Calculations on chalcopyrite ZnSnAs2 in I-42d (+1% (001) biaxial strain, out-of-plane dimension fixed) with DFT-LDA yield a lowest Γ-point phonon frequency excluding acoustic modes (imaginary reported as negative) of 65.03 1/cm.
Calculations on CaMgAgY in F-43m (+3.6% uniaxial strain along [110]) with PET-OMat-S (machine-learned potential) yield a lowest Γ-point phonon frequency excluding acoustic modes (imaginary reported as negative) of 54.54 1/cm.
Calculations on AlSiP in P3m1 with PET-OMat-S (machine-learned potential) yield a cell volume per atom of 20.8 A^3/atom.
Calculations on MoTaW4 in Cmmm with hybrid DFT (HSE06) yield an enthalpy of formation of -0.07 eV atom⁻¹.
Calculations on HfZr2Pt3Ga3 in Amm2 with PET-OMAD-S (machine-learned potential) (remark: without LO-TO splitting) yield an ω_max(Γ) of 212 1/cm.
Calculations on CuCd2AlSe4 in I-42m (lattice fixed to that of CuZn2AlSe4) with DFT (PBEsol) yield a calculated minimum direct band gap of 0.979 eV.
Calculations on RhAu3 in Pm-3m with DFT-LDA yield a longitudinal wave velocity of the polycrystalline aggregate of 3.782 km/s, an isotropic aggregate VS of 1.356 km/s and a Debye temperature ΘD from the average sound velocity of 182.0 K.
With MACE-MPA-0 (machine-learned potential), we obtain for CaSc2ZrO6 in R-3 a lowest Γ-point phonon frequency excluding acoustic modes (imaginary reported as negative) of 148.1 1/cm.
Calculations on SrAl2O4 in P21/m with DFT (r2SCAN) yield a lowest Γ-point phonon frequency excluding acoustic modes (imaginary reported as negative) of 124.3 1/cm, a ⟨ε∞⟩ of 3.115 and a mean long-wavelength refractive index of 1.765. In the lab, SrAl2O4 (P21) shows a refractive index of 1.649 (at 589 nm, least principal value).
Calculations on ZrV5O3 in P31m with DFT (PBEsol) yield a lowest Γ-point phonon frequency excluding acoustic modes (imaginary reported as negative) of 67.88 1/cm.
With PET-OMat-S (machine-learned potential), we obtain for FePt2Pd in P4/mmm (remark: not the ground state) a cell volume per atom of 14.7 A^3/atom.
With DFT (PBEsol), we obtain for Cs2SeSO5 in P1 a calculated electronic band gap of 3.64 eV.
Calculations on Mg2Rh in I4/mcm with SevenNet-l3i5 (machine-learned potential) yield an elastic stiffness c44 of 21.20 GPa, a ν_VRH of 0.360, a longitudinal wave velocity of the polycrystalline aggregate of 4.686 km/s, an isotropic aggregate VS of 2.194 km/s and a Debye temperature ΘD from the average sound velocity of 277.8 K.
With DFT-LDA, we obtain for Ni3Se4O2 in R3 a cell volume per atom of 15.7 A^3/atom.
With DFT (r2SCAN), we obtain for La3LuSe4F4 in Imm2 (remark: doubtful) a harmonic mean of the directional hole effective masses of 1.132 mₑ.
With DFT (PBEsol), we obtain for Na4ZnSb2 in R-3m a lowest Γ-point phonon frequency excluding acoustic modes (imaginary reported as negative) of 19.62 1/cm.